Calculated properties

[the study of adsorption in HSE06+D4 (starting from r2SCAN's structures)] (0001)-oriented Li₂Mg₃W₅N₁₀ surface in R3m (remark: on one of two sides that nearly tie): ΔE_ads of H (HSE06-D4) = -1.66 eV, ΔE_ads of Cl (HSE06-D4) = -0.15 eV, HSE06-D4 adsorption energy of H relative to that of Cl = -1.50 eV